DFT results

adsorbate-free Mo(110), surface Mo atom (bonded to H and 10 Mo; level with the adsorbate-free surface's top heavy atom; one of 2 alike) beside reacted H2 (split into 2 × H (on Mo)), adsorbed at a surface density of 0.89 × 10¹⁴ per cm²; r²SCAN ΔSCF on r²SCAN+rVV10 geometries (remark: other products may be lower); E_B(Mo 3d5/2) (E_F = 0, calibrated to one experimental line) 227.71 eV; Mo 3d5/2 relative binding energy (substrate line set to zero) -0.19 eV; Mo 3d5/2 BE shift from the substrate line (initial-state part only) -0.06 eV; final-state contribution to the Mo 3d5/2 core-level shift relative to the substrate peak -0.13 eV